Computed values

HSE06 predicts that Be on the Si site complexed with S on the C site in 4H-SiC (4H polytype, charge +1, spin 1/2, on the hexagonal site of Si and the quasi-cubic site of C, about C1 symmetry, nucleus: Si with 4 C at 1.87 to 1.89 Å, 1.87 Å from the atom with the most spin, the lower in isotropic coupling's size of 2 such) has a net spin on the atom (in its Voronoi cell) of 0.002 electrons, a net s spin on the atom (in its PAW sphere) of -0.003 electrons, a net p spin on the atom (in its PAW sphere) of -0.006 electrons and a net d spin on the atom (in its PAW sphere) of 0.008 electrons.
r2SCAN on HSE06 geometries gives a substitutional S impurity complexed with an interstitial F atom in Si (charge 0, spin 1/2, about Cs symmetry, nucleus: Si with 4 Si at 2.36 to 2.37 Å, 5.88 Å from the atom with the most spin, mean of 2 alike) (remark: probably depends on the cell's size; sensitive to the k-mesh) a net spin on the atom (in its Voronoi cell) of 0.007 electrons.
PBEsol on HSE06 geometries gives F on the O site complexed with Zr on the Hf site in monoclinic HfO2 (charge 0, spin 1/2, on the O site with 3 Hf at a mean 2.08 Å, about C1 symmetry, nucleus: Zr with 6 O at 2.13 to 2.27 Å and 1 F at 2.22 Å, part of the defect and with the most spin) a net spin on the atom (in its Voronoi cell) of 0.396 electrons.
HSE06 predicts that Cl on the O site complexed with Ta on the Zr site in monoclinic ZrO2 (charge +1, spin 1/2, on the O site with 3 Zr at a mean 2.09 Å, about C1 symmetry, nucleus: Zr with 7 O at 2.04 to 2.32 Å, 4.0 Å from the atom with the most spin) has a net spin on the atom (in its Voronoi cell) of 0.017 electrons, a net s spin on the atom (in its PAW sphere) of 0.001 electrons and a net d spin on the atom (in its PAW sphere) of 0.012 electrons.